DFT results

## W2V2S7Se [Pm]
PBE+D3(BJ) results
E_f: -0.92 eV atom⁻¹

## Ru2GaBi [P21, monoclinic]
revPBE results
density of states within about 0.2 eV of the Fermi energy: 0.784 states/eV per atom